| Formula | Space group | System | Theory | Remark | Copper interstitial migration energy along the most favorable pathway (HSE06) [eV] |
|---|---|---|---|---|---|
| scheelite-type YAsO4 | - | ion: Cu, by: interstitial, directions: 1 | a search for hops corrected in HSE06 (with a learned potential, which alone relaxed some or all structures) | - | 1.535 |
| BaCoO2 | P3121 | ion: Cu, by: interstitial, directions: 1 | a search for hops corrected in HSE06 (with a learned potential, which alone relaxed some or all structures) | here with no correction for the supercell's size | 0.38 |
| cubic lutetium tin oxide Lu2Sn2O7 | Fd-3m | ion: Cu, by: interstitial, directions: 1 | HSE06 (on a learned potential's structures, which DFT didn't relax again where its forces were small, with any size correction from that potential's own relaxations, and in HSEsol's lattice) | - | 1.77 |
| brownmillerite Ca2Al2O5 | - | - | HSE06 (on a learned potential's structures, which DFT didn't relax again where its forces were small, with any size correction from that potential's own relaxations, and in HSE06's lattice) | here with no correction for the supercell's size | 0.456 |
| rhombohedral In2(CN2)3 | R-3c | - | a search for hops corrected in HSE06 (with a learned potential, which alone relaxed some or all structures) | - | 1.262 |
| CaSiN | P-3m1 | ion: Cu, by: interstitial, directions: 1 | a search for hops corrected in HSE06 (with a learned potential, which alone relaxed some or all structures) | - | 2.328 |
| cubic lanthanum yttrium oxide La3YO6 | Ia-3 | ion: Cu, by: interstitial, directions: 1 | a search for hops corrected in HSE06 (with a learned potential, which alone relaxed some or all structures) | - | 1.39 |
| orthorhombic magnesium vanadium oxide MgV2O5 | Cmcm | - | HSE06 (on a learned potential's structures, which DFT didn't relax again where its forces were small, with any size correction from that potential's own relaxations, and in HSE06's lattice) | here with no correction for the supercell's size | 0.621 |
| trigonal GaGeO3 | P-31m | - | HSE06 (on a learned potential's structures, which DFT didn't relax again where its forces were small, with any size correction from that potential's own relaxations, and in HSE06's lattice) | - | 0.226 |
| tetragonal ZnAl2GeN4 | I-42m | ion: Cu, by: interstitial, directions: 1 | a search for hops corrected in HSE06 (with a learned potential, which alone relaxed some or all structures) | - | 1.375 |
| triclinic chromium vanadium molybdenum oxide CrVMoO7 | P-1 | - | a search for hops corrected in HSE06 (with a learned potential, which alone relaxed some or all structures) | - | 1.421 |
| orthorhombic MgGa2GeN4 | Pmn21 | ion: Cu, by: interstitial, directions: 1 | HSE06 (on a learned potential's structures, which DFT didn't relax again where its forces were small, with any size correction from that potential's own relaxations, and in HSE06's lattice) | - | 0.291 |
| trigonal SnGe3O8 | P3221 | - | a search for hops corrected in HSE06 (with a learned potential, which alone relaxed some or all structures) | - | 0.161 |
| orthorhombic perovskite LaGaO3 | - | - | HSE06 (on a learned potential's structures, which DFT didn't relax again where its forces were small, with any size correction from that potential's own relaxations, and in HSE06's lattice) | here with no correction for the supercell's size | 0.447 |
| orthorhombic RbB3O5 | P212121 | ion: Cu, by: interstitial, directions: 1 | a search for hops corrected in HSE06 (with a learned potential, which alone relaxed some or all structures) | here with no correction for the supercell's size | 0.92 |
| trigonal bismuth magnesium oxide Bi2Mg4O9 | P-3c1 | ion: Cu, by: interstitial, directions: 1 | a search for hops corrected in HSE06 (with a learned potential, which alone relaxed some or all structures) | - | 1.031 |
| In2Si2O7 | C2/m | - | a search for hops corrected in HSE06 (with a learned potential, which alone relaxed some or all structures) | - | 0.723 |
| monoclinic LiCrSi2O6 | C2/c | - | HSE06 (on a learned potential's structures, which DFT didn't relax again where its forces were small, with any size correction from that potential's own relaxations, and in HSE06's lattice) | - | 0.789 |
| rhombohedral titanium oxide Ti8O13 | R-3 | ion: Cu, by: interstitial, directions: 1 | a search for hops corrected in HSE06 (with a learned potential, which alone relaxed some or all structures) | - | 0.83 |
| Y2Ti3O9 | Pmc21 | ion: Cu, by: interstitial, directions: 1 | a search for hops corrected in HSE06 (with a learned potential, which alone relaxed some or all structures) | - | 0.763 |
| orthorhombic calcium tantalum oxide Ca2Ta2O7 | Imma | - | HSE06 (on a learned potential's structures, which DFT didn't relax again where its forces were small, with any size correction from that potential's own relaxations, and in HSE06's lattice) | - | 0.774 |
| wolframite NiWO4 | - | - | HSE06 (on a learned potential's structures, which DFT didn't relax again where its forces were small, with any size correction from that potential's own relaxations, and in HSE06's lattice) | - | 0.289 |
| triclinic V2SiO5 | P-1 | ion: Cu, by: interstitial, directions: 1 | a search for hops corrected in HSE06 (with a learned potential, which alone relaxed some or all structures) | - | 1.171 |
| rhombohedral lutetium zinc iron oxide LuZnFeO4 | R3m | - | HSE06 (on a learned potential's structures, which DFT didn't relax again where its forces were small, with any size correction from that potential's own relaxations, and in HSE06's lattice) | - | 0.233 |